DFT results

When MgNi2Sn4 in R-3m is calculated with r2SCAN meta-GGA, the Ni 3d PDOS per atom integrated over occupied states is 8.9, the mean energy of the filled nickel 3d states measured from the Fermi level is -2.18 eV, the Sn 5s PDOS per atom integrated over occupied states is 1.5, the mean energy of the filled tin 5s states measured from the Fermi level is -7.57 eV, the Sn 5p PDOS per atom integrated over occupied states is 2.9 and the mean energy of the filled tin 5p states measured from the Fermi level is -3.38 eV.

We ran r2SCAN+rVV10 on Ba3AsP in Cmmm and found that its VB1–VB2 splitting is 0.15 eV.

When AlZn3Mg4Sr2 in P-4m2 is calculated with r2SCAN meta-GGA, the ⟨V_Bader⟩(Sr) is 21.8 Å^3, the ⟨V_Bader⟩(Mg) is 10.7 Å^3, the ⟨V_Bader⟩(Zn) is 40.6 Å^3 and the ⟨V_Bader⟩(Al) is 37.4 Å^3.

We ran r2SCAN meta-GGA on Zn3NiSr2 in Pmm2 and found that its shear modulus is 17.0 GPa, its Young's modulus is 45.1 GPa, its Poisson ratio is 0.33, its crystallographic density D_x is 5.00 g cm⁻³, its B is 42.3 GPa and its elastic anisotropy index Aᵁ is 0.20.

When C16H14O2S in P-1 is calculated with r2SCAN+rVV10 shifted to the HSE06 gap, the computed excess of the optical onset over the energy gap is 0.29 eV, the direct optical absorption onset E_onset at 10 μm⁻¹ is 2.69 eV, the absorption coefficient at 589 nm from direct transitions is 0.00 per μm and the limiting efficiency of a 0.5-micrometre-thick solar cell based on the direct absorption spectrum is 11.0 %.

We ran r2SCAN+rVV10 on NbRb2Cl6 in I4/mmm and found that its m*_DOS (electrons) is 3.0 m₀, its conduction-band effective DOS at 300 K is 1.3e+20 per cm³, its spacing of the two lowest conduction bands in the spin channel of the CBM is 0.05 eV, its hole mass is 49 m₀, its effective hole mass for density of states calculations is 14 m₀ and its valence-band effective DOS at 300 K is 1.3e+21 per cm³.

We ran r2SCAN+rVV10 on CuTe3 in R-3m and found that its ε″ (interband, 3 eV) is 2.9 and its ε″ (interband, 5 eV) is 3.5.

We ran r2SCAN meta-GGA on AlZnAgMg in F-43m and found that its average QTAIM charge of Mg is 1.61 e, its average QTAIM charge of Ag is -1.40 e, its average QTAIM charge of Zn is -0.85 e and its average QTAIM charge of Al is 0.64 e.

We ran r2SCAN+rVV10 on Ba(OH)Br·4H2O in P-1 and found that its convex hull distance ΔE_hull is 4 meV per atom, its E_coh per atom is 3.81 eV/atom and its crystallographic density D_x is 2.86 g cm⁻³.

When BiAu8Ag2 in C2/m is calculated with r2SCAN meta-GGA, the computed band gap E_g is 0.00 eV.

We ran r2SCAN meta-GGA on ZnCo2MnN in P4/mmm and found that its ε_1 at 633 nm is 1.3 and its imaginary part of the dielectric function at 633 nm is 16.

When Co7Ni in Fm-3m is calculated with r2SCAN meta-GGA, the N(E_F) is 0.77 per eV per atom.

When AgLiS in Cmme is calculated with r2SCAN shifted to the HSE06 gap, the refractive index along the a axis at 589 nm is 2.48, the n (E ∥ b, λ = 589 nm) is 2.34 and the refractive index n_c at 589 nm is 2.44.

We ran r2SCAN+rVV10 on double perovskite GdLiCs2Cl6 and found that its Cl 3p-band center vs. VBM (occupied states) is -1.06 eV.

When CaInGa in P-6m2 is calculated with r2SCAN meta-GGA, the closest In–Ga contact distance is 2.80 Å, the closest Ca–Ga contact distance is 3.06 Å and the closest Ca–In contact distance is 3.15 Å.

When InPt5Mn2 in Pbam is calculated with r2SCAN meta-GGA, the abs(C_Q) for In is 103 MHz and the highest In NQR frequency is 15.9 MHz.

We ran r2SCAN meta-GGA on PaPb2Cs3O6 in P-3m1 and found that its bandgap (r2SCAN, SOC not included) is 3.04 eV.

When Bi3Mn4O15N in P312 is calculated with r2SCAN+U+rVV10, the electric field gradient V_zz at N is -0.132 ×10²¹ V/m², the (V_xx − V_yy)/V_zz at the N site is 0.07, the abs(C_Q) for N is 0.065 MHz and the highest N NQR frequency is 0.050 MHz.

When Ac2GeBr2 in R-3m is calculated with HSE06 hybrid DFT, the computed minimum vertical gap between the valence and conduction bands is 0.96 eV, the computed E_g^SOC is 0.86 eV and the computed direct band gap with SOC is 0.90 eV.

When NiBaIO6 in P312 is calculated with r2SCAN meta-GGA, the electron band mass is 4.70 m₀.

We ran r2SCAN meta-GGA on NiAs-type VP in P63/mmc and found that its ε″ (interband, 0.5 eV) is 36, its ε″ (interband, 0.75 eV) is 37, its ε″ (interband, 1 eV) is 32, its ε″ (interband, 1.25 eV) is 32, its ε″ (interband, 1.5 eV) is 29 and its ε″ (interband, 2 eV) is 18.

We ran r2SCAN meta-GGA on IrCoSrP2 in I-4m2 and found that its plasma frequency ω_p is 4.28 eV, its v_F,rms is 5.37 ×10⁵ m/s, its ρ·λ is 14.9 ×10⁻¹⁶ Ω m², its lowest plasma frequency ω_p is 4.21 eV, its ω_p,max is 4.32 eV and its ρλ along the most favorable axis is 14.6 ×10⁻¹⁶ Ω m².

When Ag2MgBa6 in Immm is calculated with r2SCAN meta-GGA, the shortest Ag–Ag bond length is 2.89 Å, the closest Ba–Ag contact distance is 3.42 Å and the closest Ba–Mg contact distance is 3.73 Å.

When Ga2Pd6Sc in C2/m is calculated with r2SCAN meta-GGA, the maximum ρλ over the transport axes is 17.7 ×10⁻¹⁶ Ω m².